Computed values

monoclinic La$_{4}$C$_{4}$SO$_{3}$ in Cm by DFT-r2SCAN (remark: doubtful: the cell and its end members may not have kept one structure) -> excess enthalpy over a mechanical mixture of C2/m LaCO and C2/m LaCS 94.24 meV per atom
La4C4S3O in Cm by DFT-r2SCAN (remark: doubtful: the cell and its end members may not have kept one structure) -> excess enthalpy over a mechanical mixture of C2/m LaCO and C2/m LaCS 44.01 meV per atom